Computed values

Task: estimate the r²SCAN result for CeTbSe3 (Pnma).
Answer: E_f -2.2 eV atom⁻¹

Task: estimate the rev-vdW-DF2 result for N-Nb2O5.
Answer: net magnetization 0.0 μ_B/atom

Task: estimate the revTPSS result for cubic MgTi6TaN8 (Fm-3m).
Answer: crystallographic density D_x 6.49 g/cm^3 and DOS at the Fermi level 0.40 per eV per atom

Task: estimate the r²SCAN result for hexagonal RaHfSe3 (P63/mmc).
Answer: net magnetization 0.0 μ_B/atom

Task: estimate the r²SCAN result for orthorhombic Mn3Bi (Cmcm).
Answer: net magnetization 0.0 μ_B/atom

Task: estimate the r²SCAN+rVV10 result for Sc5As4Se (Immm).
Answer: volume 20 Å3/atom

Q: What does r²SCAN+U+rVV10 give for rhombohedral MnMoO4 (R-3)?
A: The maximum on-site magnetic moment is 4.17 μ_B, the net magnetization is 0.00 T and the E(lowest non-FM order) − E(FM) is -53 meV per magnetic atom.

Q: What does r²SCAN give for the (001) surface of triclinic Y11AgNb3ReO28 (P1) (remark: may be polar)?
A: The surface energy γ is 1.0 J m-2.

Task: estimate the r²SCAN result for orthorhombic Zr32BC24N7 (Pmmm).
Answer: E_f -1.2 eV atom⁻¹

Task: estimate the r²SCAN result for tetragonal Li3Zn4VS8 (P-4).
Answer: volume 20 Å3/atom

Q: What does r²SCAN+rVV10 give for monoclinic MnIn14GeTe8Se16 (Cm)?
A: The E_f is -0.6 eV atom⁻¹.

Q: What does r²SCAN give for LiInO2 (I41/amd)?
A: The net magnetization is 0.0 μ_B/atom.

Q: What does r²SCAN+rVV10 give for CoAsS (P213)?
A: The modulus of elasticity in shear is 123 GPa and the elastic modulus is 290 GPa.

Q: What does r²SCAN+rVV10 give for monoclinic KSr2Cr4P4 (C2/m)?
A: The crystallographic density D_x is 3.73 g/cm^3, the formation energy ΔE_cp relative to the most competing phases is 36 meV atom⁻¹, the cohesion energy is 3.80 eV atom⁻¹ and the DOS at the Fermi level is 0.41 per eV per atom.

Q: What does r²SCAN give for the (011) surface of orthorhombic Co3Si (Pmmm)?
A: The surface energy γ is 2.5 J m-2.

Q: What does r²SCAN+U give for monoclinic Ba2Bi2O5 (P21/m)?
A: The E_f is -2.2 eV atom⁻¹.

Task: estimate the r²SCAN+rVV10 result for AcNb2Te (P4/mmm) (no spin).
Answer: volume 27 Å3/atom

Task: estimate the r²SCAN result for the (102) surface of tetragonal YCuOTe (P4/nmm).
Answer: surface energy γ 0.5 J m-2

Task: estimate the r²SCAN result for the (001) surface of Ra2InPaO6 (P4/mmm) (remark: may be polar).
Answer: surface energy γ 1.1 J m-2

Task: estimate the r²SCAN+rVV10 result for orthorhombic AuTlSb (Pna21).
Answer: B_0 62 GPa

Task: estimate the G0W0 from r²SCAN result for rhombohedral CaCN2 (R-3m).
Answer: computed E_g,dir − E_g (G0W0, no excitonic effects) 0.70 eV

Task: estimate the r²SCAN result for the (112) surface of tetragonal TiPd4Zn3 (I4/mmm).
Answer: surface energy γ 1.7 J m-2

Q: What does r²SCAN give for a neutral missing N atom in anti-bixbyite Ca3N2 (remark: unsure)?
A: The change in net magnetic moment per vacancy is 0.00 μ_B.

Task: estimate the HSE06 result for orthorhombic Mg5PdSn12O30 (Amm2).
Answer: E_f -1.8 eV atom⁻¹